Computed values

We ran r2SCAN on HfCrB₄ (No. 55) and found that its 5d-projected electron count per Hf site in the occupied bands is 2.9, its EF-referenced center of mass of the occupied Hf 5d partial DOS is -4.50 eV, its 3d-projected electron count per Cr site in the occupied bands is 5.1, its EF-referenced center of mass of the occupied Cr 3d partial DOS is -2.86 eV, its 2p-projected electron count per B site in the occupied bands is 2.5 and its EF-referenced center of mass of the occupied B 2p partial DOS is -5.58 eV.